First-principles data

* Ba2HfO9SrTi2 [Cmmm]: LAK (remark: doubtful: it includes the strain energy of another functional's geometry) energy of mixing from Ba2SrTi3O9 and Ba2SrHf3O9 in the Cmmm structure 8.174 meV/atom